Calculated properties

## 4H-SiC, complex formed by Al substituting for Si and F substituting for C, 4H polytype, charge +1, spin 1/2, on the hexagonal site of Si and the quasi-cubic site of C, about Cs symmetry, nucleus: F with 1 Si at 1.77 Å and 1 Al at 1.95 Å, part of the defect, 2.48 Å from the atom with the most spin
PBEsol on HSE06 geometries results
remark: this charge is never the stable one
local spin population from Voronoi analysis: 0.113 electrons